Computed values

crystal  symmetry  case  functional  result
CoAgCu3  R3m  -3% biaxial strain in the (0001) plane, other dimensions held  DFT-PBEsol  magnetization M 0.28 μ_B/atom
Ga6PAs5  C2  -  DFT-PBEsol  electron effective mass m* 0.04 m_0